First-principles data

According to DFT-r2SCAN, CaMg3SiN4 (I41/a) has a wavenumber of the most intense infrared band of 795 cm⁻¹, an IIR of the strongest band of 1013 km/mol, a total infrared absorption intensity of 8555 km/mol and a frequency of the highest polar LO mode of 905 cm⁻¹.

According to r2SCAN+rVV10 and r2SCAN, orthorhombic InAsS3 (Cmc21, no. 36) has a wavenumber of the most intense infrared band of 139 cm⁻¹, an IIR of the strongest band of 932 km/mol, a total infrared absorption intensity of 3007 km/mol and a frequency of the highest polar LO mode of 357 cm⁻¹.

At the DFT-r2SCAN level, ZnAu2F8 (P21/c) shows a wavenumber of the most intense infrared band of 556 cm⁻¹, an IIR of the strongest band of 783 km/mol, a total infrared absorption intensity of 2059 km/mol and a frequency of the highest polar LO mode of 649 cm⁻¹.

At the r2SCAN+U and HSE06 level, trigonal V2Ga4O9 (P-3c1, no. 165) shows a wavenumber of the most intense infrared band of 472 cm⁻¹, an IIR of the strongest band of 2878 km/mol, a total infrared absorption intensity of 13450 km/mol and a frequency of the highest polar LO mode of 727 cm⁻¹.

At the DFT-r2SCAN level, orthorhombic GaMgYS4 (Imma, no. 74) shows a wavenumber of the most intense infrared band of 214 cm⁻¹, an IIR of the strongest band of 854 km/mol, a total infrared absorption intensity of 3942 km/mol and a frequency of the highest polar LO mode of 394 cm⁻¹.

At the DFT-r2SCAN level, BiTeO4 (C2) shows a wavenumber of the most intense infrared band of 328 cm⁻¹, an IIR of the strongest band of 480 km/mol, a total infrared absorption intensity of 6411 km/mol and a frequency of the highest polar LO mode of 741 cm⁻¹.

At the DFT-r2SCAN level, monoclinic TiMg3SrN4 (Cm, no. 8) shows a wavenumber of the most intense infrared band of 536 cm⁻¹, an IIR of the strongest band of 2445 km/mol, a total infrared absorption intensity of 9391 km/mol and a frequency of the highest polar LO mode of 800 cm⁻¹.

At the DFT-r2SCAN level, Li2MgSi (P-43m) shows a wavenumber of the most intense infrared band of 225 cm⁻¹, an IIR of the strongest band of 2200 km/mol, a total infrared absorption intensity of 2408 km/mol and a frequency of the highest polar LO mode of 425 cm⁻¹.

At the DFT-r2SCAN level, AgBO2 (I-42d) shows a wavenumber of the most intense infrared band of 641 cm⁻¹, an IIR of the strongest band of 1372 km/mol, a total infrared absorption intensity of 4186 km/mol and a frequency of the highest polar LO mode of 999 cm⁻¹.

According to DFT-r2SCAN, orthorhombic WLa2N4 (Fddd, no. 70) has a wavenumber of the most intense infrared band of 693 cm⁻¹, an IIR of the strongest band of 2272 km/mol, a total infrared absorption intensity of 9979 km/mol and a frequency of the highest polar LO mode of 813 cm⁻¹.

According to r2SCAN+rVV10 and r2SCAN, tetragonal Ga2CaTe4 (I422, no. 97) has a wavenumber of the most intense infrared band of 122 cm⁻¹, an IIR of the strongest band of 576 km/mol, a total infrared absorption intensity of 1739 km/mol and a frequency of the highest polar LO mode of 224 cm⁻¹.

At the DFT-r2SCAN level, imiterite HgAg2S2 shows a wavenumber of the most intense infrared band of 325 cm⁻¹, an IIR of the strongest band of 229 km/mol, a total infrared absorption intensity of 916 km/mol and a frequency of the highest polar LO mode of 344 cm⁻¹.